## Ca₂ZnAsN (001) surface [P2₁/m], Ca-terminated, with As beneath, from the bulk band edges
r2SCAN meta-GGA results
E_vac − E_CBM: 1.41 eV

## α-MnF₄ (101) surface, terminated by 2 F (out of 3 F), with F, F (out of 3 F) and Mn beneath, from the bulk band edges
HSE06 hybrid DFT results
E_vac − E_CBM: 7.70 eV